| compound | system | functional | WBI(Ga–O_leaving) | charge of the central Ga in Knizia's intrinsic atomic orbital scheme [e] | charge of the departing O atom in the intrinsic atomic orbital basis [e] | Wiberg bond order of the new Ga–F bond |
|---|---|---|---|---|---|---|
| first intermediate in the aqueous cleavage of the Ga-O bond of Ga(OH)2(H2O)-OGa(OH)2(H2O) (a cluster model of Ga2O3) by two HF | 3 further explicit waters, etchant at 1 mol/L, its parts already together, a path on which the metal first binds the new group; at this point: with the bond whole and a new group other than water on the metal | ωB97M-V/SMD//B3LYP-D4 | 0.52 | 1.43 | -0.84 | 0.58 |